First-principles data

At the DFT (r2SCAN) level, fcc Ir symmetric tilt Σ5 (210)/[001] GB with W solute (one impurity atom per 0.83 nm²) (remark: not checked against measurements; the fracture surfaces are metastable) shows a free-surface segregation energy from a substitutional site in bulk Ir (negative if bound) (solute at its most stable site on either fracture surface) of -0.23 eV.
At the DFT (r2SCAN) level, Co at the Ir(111)/TiN(111) coincidence interface with Ti-terminated TiN (areal solute density 1/1.02 nm⁻², commensurate 16:13 surface cells, θ = 13.9°, ε(TiN) = 0.8%, 0.8%) (remark: not checked against measurements; an idealized interface, with no sites tried inside the TiN; the conductor would break within itself first) shows a free-surface segregation energy from a substitutional site in bulk Ir (negative if bound) (solute on the TiN fracture surface) of 0.62 eV.
According to r²SCAN+rVV10, Cl at the coincidence interface of Ir(111) with two sheets of graphene (one solute atom per 0.83 nm², matched at 13:16 surface cells, rotated by 13.9°, graphene strained by -0.5% and -0.5%) (remark: not checked against measurements; an idealized interface, with no sites tried inside the graphene) has a free-surface segregation energy from a substitutional site in bulk Ir (negative if bound) (solute on the Ir fracture surface) of -6.38 eV.
According to DFT (r2SCAN), F at the coincidence interface of Ir(111) with β-Si3N4(0001) (one solute atom per 1.60 nm², matched at 25:3 surface cells, rotated by 30°, Si3N4 strained by 3.2% and 3.2%) (remark: not checked against measurements; an idealized interface, with no sites tried inside the Si3N4; may not be fully relaxed) has a free-surface segregation energy from a substitutional site in bulk Ir (negative if bound) (solute on the Ir fracture surface) of -4.34 eV.
According to DFT (r2SCAN), Cl at the Ir(111)/TaN(0001) coincidence interface with Ta-terminated WC-type TaN (areal solute density 1/1.02 nm⁻², commensurate 16:13 surface cells, θ = 13.9°, ε(TaN) = 2.7%, 2.7%) (remark: not checked against measurements; an idealized interface, with no sites tried inside the TaN; the host has moments that may be an artifact; the conductor would break within itself first) has a free-surface segregation energy from a substitutional site in bulk Ir (negative if bound) (solute on the Ir fracture surface) of -6.28 eV.
According to DFT (r2SCAN), Cu at the Ir/SiO2 coincidence phase boundary, (111) plane of Ir against the O-terminated (0001) plane of α-quartz SiO2 (areal solute density 1/0.83 nm⁻², commensurate 13:4 surface cells, θ = 13.9°, ε(SiO2) = -0.4%, -0.4%) (remark: not checked against measurements; an idealized interface, with no sites tried inside the SiO2; the partner has distorted; the fracture surfaces are metastable; the bare oxygen-rich face may have a lower form) has a free-surface segregation energy from a substitutional site in bulk Ir (negative if bound) (solute on the Ir fracture surface) of -0.40 eV.
According to DFT (r2SCAN), Co at the metal/ceramic-type coincidence boundary joining Ir(111) to the Si-terminated (111) face of 3C-SiC (areal solute density 1/0.77 nm⁻², commensurate 4:3 surface cells, θ = 30°, ε(SiC) = 1.9%, 1.9%) (remark: not checked against measurements; an idealized interface, with no sites tried inside the SiC; the conductor would break within itself first; includes a transfer of charge that parted faces wouldn't have) has a free-surface segregation energy from a substitutional site in bulk Ir (negative if bound) (solute on the SiC fracture surface) of 0.46 eV.
According to DFT (r2SCAN), the coherent Ir(111)/Ru(0001) interface doped with Cl (areal solute density 1/0.77 nm⁻², commensurate 1:1 surface cells, θ = 0°, ε(Ru) = 0.5%, 0.5%) (remark: not checked against measurements; an idealized interface, with no sites tried inside the Ru; the conductor would break within itself first) has a free-surface segregation energy from a substitutional site in bulk Ir (negative if bound) (solute on the Ru fracture surface) of -7.07 eV.